Calculated properties

ωB97M-V/SMD//B3LYP-D4 predicts that the third intermediate in the aqueous cleavage of the Si-N bond of Si(NHSiH3)2F-NHSiH3 (a cluster model of silicon nitride) by HF with H3O⁺ (3 further explicit waters, etchant at 1 mol/L, its parts already together, associative path; at this point: adduct) has a Si-N Wiberg bond order (bond to the leaving group) of 0.84, an intrinsic atomic orbital charge on the central Si of 1.87 e and an intrinsic atomic orbital charge on the leaving N of -1.17 e. rev-vdW-DF2//r²SCAN+rVV10 gives the reaction [C4H9S]* + MoO2Cl2 → Cl* + [C4H9S]MoO2Cl at a full inhibitor layer of butanethiol (bound by BuSH → C4H9S* + H*; 0.7 per nm²) on amorphous SiO2 dried to 1.4 free OH per nm², with strained Si atoms exposed (A = 1.45 nm² per cell) (remark: not checked against measurements; one patch of a glass that a learned potential made; the slab has a lower form) a transition-state energy (relative to the separated reactants) of 0.41 eV, an activation barrier (from the adsorbed state) of 0.94 eV, a reaction energy (from the separated reactants to the adsorbed products) of -0.52 eV and a reaction energy (from the separated reactants to the separated products) of 0.17 eV.